DFT results

r²SCAN gives a Sn atom occupying a Ta lattice site (Sn_{Ta}) in MAX-phase GaTa2C (on 1 of 16 sublattice sites) a substitution energy of 4.47 eV. r2SCAN+D3(BJ) predicts that Cd substituting for Ga in BaGaBO3F2 (P63/m) (1 in 6) has a substitution energy of 4.76 eV.